According to r2SCAN meta-GGA, a single C atom inserted into amorphous TaN (results from individual cells averaged) (remark: not checked against measurements; a most stable site has a host atom moved to another place, and a lower one may have been missed; leaves out a cell with no converged saddle; a learned potential made the glass) has a zero-point correction to the activation energy of diffusion of -0.04 eV. At the r2SCAN meta-GGA level, an extra N atom in amorphous W2N (mean over cells) (remark: not checked against measurements; the glass itself settled at a site, which makes this unsure; the glass itself settled at a saddle, which makes this unsure; leaves out a cell with no converged saddle; exchange with the host's own atoms wasn't searched, and may be easier; a learned potential made the glass) shows a zero-point correction to the activation energy of diffusion of -0.02 eV.